{"formula": "missing oxygen atom in a low-density amorphous InGaZnO4 network of 5.53 g/cm³", "case": "168-atom cell, configuration 5", "xc": "HSE06 + transition-state theory with r2SCAN prefactors", "remark": "a learned potential made the glass; not checked against measurements; corrected for the glass's own relaxation", "log10 of the defect diffusivity in cm²/s, charge +2, 100 °C": -20.9, "log10 of the defect diffusivity in cm²/s, charge +2, 200 °C": -16.9, "log10 of the defect diffusivity in cm²/s, charge +2, 300 °C": -14.2, "log10 of the defect diffusivity in cm²/s, charge +2, 400 °C": -12.4}
{"formula": "hydrogen interstitial (H_i) in amorphous Ga-Zn oxide with Ga:Zn = 5:1", "case": "174-atom cell, configuration 6", "xc": "r2SCAN + transition-state theory", "remark": "a learned potential made the glass; the activation energy is too high, to judge by measurements", "log10 D (cm²/s) at 100 °C, EF at the CBM, with trapping in charge state -1": -23.8, "log10 D (cm²/s) at 200 °C, EF at the CBM, with trapping in charge state -1": -18.9, "log10 D (cm²/s) at 300 °C, EF at the CBM, with trapping in charge state -1": -15.6, "log10 D (cm²/s) at 400 °C, EF at the CBM, with trapping in charge state -1": -13.3}